| compound | symmetry | case | theory | remark | net spin moment [μB/atom] | experimental value |
|---|---|---|---|---|---|---|
| BaVI₄ | P2/m | - | BEEF-vdW | - | 0.50 | - |
| Fe3Zn | Immm | - | optPBE-vdW | - | 1.70 | - |
| RuNi₂Cu₅ | C2/m | - | r²SCAN | - | 0.34 | - |
| MnRh₂Ga | Fm3̄m | up-up-down-down antiferromagnetic order | LDA | - | 0.00 | - |
| LaMnGe | Pmmn | spin spiral, turn angle 90° | PBEsol | - | 0.00 | - |
| FeSbO₄ | I4₁md | - | GAM | - | 0.00 | - |
| α-Fe | - | biaxially strained by +3% in the (110) plane, cell otherwise fixed | PBEsol | - | 2.22 | unstrained Fe (bcc, Im-3m): saturation moment per atom 2.2 μB (0 K) |
| ZrMnGe | P-62m | spins parallel | LDA | doubtful: it relaxed to a cell whose proportions differ from the given one's by over 8% | 0.00 | - |
| CoCu6 | C2/m | - | PBEsol | - | 0.20 | - |
| TiTaMn₄ | F4̄3m | - | PBEsol | - | 0.34 | - |
| Re4Fe2CoNi3 | P4mm | - | HISS | - | 0.81 | - |
| Ca₂IrGaO₆ | C2/m | under biaxial strain of +0.75% in the (010) plane | PBEsol | - | 0.17 | - |
| IrCo | I4₁/amd | - | PBEsol | - | 0.40 | - |
| NiRuF₆ | P312 | -3% axial strain along [11̄00] at fixed cross-section | r²SCAN | - | 0.50 | - |
| wolframite-type NiMoO₄ | - | spin spiral, turn angle 120° | PBEsol | - | 0.00 | - |
| La₂MnZnAs₂S₂ | P4̄m2 | biaxially strained by +1% in the (100) plane, cell otherwise fixed | HSEsol | - | 0.00 | - |
| Ti2AgAl3 | P63/mmc | - | GAM | - | 0.12 | - |
| Hf₃FeCo₂ | P3̄m1 | - | TASK | - | 0.34 | - |
| Cu2CoGaSe4 | Fmm2 | spins up-up-down | LDA | - | 0.08 | - |
| SrCoNiP₂ | C2 | - | PBEsol | - | 0.07 | - |
| TaMnIr₆ | P4/mmm | - | r²SCAN | - | 0.40 | - |
| Ce₂Se₂BrCl | P4̄m2 | +2% axial strain along [001] at fixed cross-section | PBEsol+SOC | - | 0.30 | - |
| Cs2KNiF6 | Fm-3m | - | PBEsol | - | 0.10 | - |
| Ce₂Pt₄ZnSn₃ | P4̄m2 | under biaxial strain of -2.25% in the (110) plane | HSE06 | - | 0.23 | - |
| CrPt₆Bi | P4/mmm | - | r²SCAN | - | 0.50 | - |
| Fe₂CoNi₂Ir₇ | Cmm2 | - | LDA | - | 0.38 | - |
| CsScMnI6 | P312 | -3% biaxial strain in the (0001) plane | LDA | - | 0.56 | - |
| CrAl | Fd3̄m | under biaxial strain of +1.5% in the (110) plane | HSE06 | - | 0.00 | - |
| MnNi₅Pd₂ | I4/mmm | - | r²SCAN | - | 0.95 | - |
| Mn₃Pt₅ | P4/mmm | - | PBEsol | not the ground state | 1.49 | - |
| AlNi7 | P2/m | - | r²SCAN | - | 0.49 | - |
| CrAs₂ | Pa3̄ | - | PBEsol+SOC | - | 0.90 | - |